Simulation summary

With r2SCAN, we obtain for a Si dangling bond (backed by two Si and one Ge, a model of the Pb1 centre) near the interface of SiO$_{2}$/Si$_{0.75}$Ge$_{0.25}$(001) strained to Si (1.0 Å into the Si0.75Ge0.25 from interface 1, total charge 0, reaction: Si-F + H2O → Si-OH + HF) (remark: one path at one site in one model; not checked against measurements) an initial-state energy relative to the isolated neutral passivated site and gas-phase H$_{2}$O of -0.20 eV and a ΔE of the final state (reference: passivated site alone at q = 0 and free H$_{2}$O) of 0.19 eV.